Formula & System & Theory & Remark & Backward barrier from the surface-bound products [eV] \\
\hline
α-cristobalite SiO2(101) with 4.9 single silanols per nm² & etch step (*O)SiF3 + HCOOH(g) → *OH + SiF3(OCHO)(g) (HCOOH breaking the last Si-O back bond; once the site has reacted with 2 HF), 1.63 nm² cell & HSE06-D3(BJ)//r²SCAN+rVV10 & r2SCAN+rVV10 missed its lab check on barriers; a higher saddle may lie on the way; the saddle covers only a later part of the step; the saddle covers only part of the step; the saddle may be that of another motion & 0.51 \\